{"compound": "Mg12CdAgIn2", "space_group": "I4/mmm", "method": "DFT (r2SCAN)", "remark": "doubtful: it includes the strain energy of another functional's geometry", "mixing energy relative to Mg6AgIn and Mg6CdIn in the P4/mmm structure [meV atom⁻¹]": 1.559}